DFT results

According to PBE+D3(BJ), V2SbAsS6 (space group Cm) has a mean Sb-site bond distance (CN = 3) of 2.430 Å.
At the rev-vdW-DF2 level, monoclinic SbB$_{5}$N$_{6}$ (space group No. 8) shows a mean Sb-site bond distance (CN = 3) of 2.024 Å.
At the GGA-PBE level, monoclinic In$_{2}$B$_{2}$N$_{3}$Sb (space group No. 8) shows a mean Sb-site bond distance (CN = 3) of 2.768 Å.
At the rev-vdW-DF2 level, monoclinic B$_{2}$NSb (space group No. 12) shows a mean Sb-site bond distance (CN = 3) of 2.386 Å.
According to r²SCAN, Si2GeSb4 (space group P21/m) has a mean Sb-site bond distance (CN = 3) of 2.683 Å.
At the GGA-PBEsol level, LiAlSbNbO6 (space group Pm) shows a mean Sb-site bond distance (CN = 3) of 2.221 Å.